Calculated properties

compound  symmetry  case  functional  result
Ti  R-3m  -  MEAM (force field)  energy difference ΔE with respect to the P6/mmm phase -127.0 meV/atom
SnSTe  P3m1  +3% uniaxial strain along [0001]  revPBE+D3  near-Fermi-level density of states (DOS, window half-width ≈ 0.4 eV) 0.328 states/eV per atom